Simulation summary

## monoclinic CdH₂O₂ (Cm, No. 8), Ag-on-Cd substitution, on 1 of 6 sublattice sites
DFT (r2SCAN) results
substitutional energy: 3.0 eV

## rhombohedral HfP₂Sr (R3m, No. 160), Sb-on-P substitution (6-fold site), on 1 of 14 sublattice sites
r2SCAN+SOC results
N(E) within ~0.4 eV of EF: 0.145 states/eV per atom

## Ti3In2 (R-3m), (0001) surface, 9.8 Å film
DFT (PBEsol) results
WF: 3.4 eV

## trigonal titanium aluminide (P3m1, No. 156), neutral vacant Al site (site 2 of 5), 40-atom simulation cell
DFT (r2SCAN) results
average outward displacement of the defect's nearest neighbors: -0.009 angstrom
maximum displacement of a host atom from its unrelaxed position: 0.065 angstrom

## monoclinic N₂O₆Pd (P2₁/c, No. 14), atomically thin sheet, 1 ML
HISS results
electron affinity (EA): 4.3 eV

## tetragonal Al₅Co₄Ti (P4/mmm, No. 123)
rVV10 results
N(E) within ~0.4 eV of EF: 0.541 states/eV per atom

## Ba3Nb2TiO9 (P-3m1), neutral Nb vacancy, 30-atom cell, from the pure elements
PET-OMat-S (machine-learned potential) results
E_f: 4.2 eV

## ScRh2Si2 (I4/mmm)
DFT (PBEsol) results
mean atomic volume: 15 Å3/atom

## In5Ga2Sb7 (F222), Hg substituting for In (site 3 of 3), 1 in 15
DFT (r2SCAN) results
N(E) within ~0.4 eV of EF: 0.395 states/eV per atom

## Ag3Au3Cu (Imm2)
DFT (r2SCAN) results
heat of formation: 0.0 eV/atom

## monoclinic FeMnNi₂ (C2, No. 5)
DFT (PBEsol) results
remark: doubtful
density: 8.852 g/cm3
average nearest-neighbor distance ⟨dNN⟩: 2.450 angstrom
unit-cell edge length a: 8.619 angstrom
b: 4.943 angstrom
unit cell dimension c: 7.408 angstrom
angle between the a and c axes of the conventional cell: 125.5 deg

## triclinic Br₂N₃S₂V (P1̄, No. 2), neutral vacant S site (site 1 of 2), 32-atom simulation cell
rVV10 results
net spin magnetization integrated over the cell: 2 Bohr magnetons

## orthorhombic Co₂Si₃Ti₂Zr (Cmcm, No. 63)
DFT (r2SCAN) results
mean atomic volume: 14 Å3/atom

## Sr3Sn2O7 (Cmcm), In substituting for Sr (5-fold site), 1 in 6
DFT (PBEsol) results
remark: doubtful
net spin magnetization integrated over the cell: 0.248 Bohr magnetons
maximum spin magnetic moment on a single atom: 0.069 Bohr magnetons

## tetragonal Au₂PtY (I4̄m2, No. 119), neutral vacant Au site (site 2 of 2), 36-atom simulation cell
r2SCAN+SOC results
N(E) within ~0.4 eV of EF: 0.342 states/eV per atom

## Ca4Mg3 (R-3), (11-20) surface, 14.9 Å film
BEEF-vdW results
calculated band-gap energy: 0.0 eV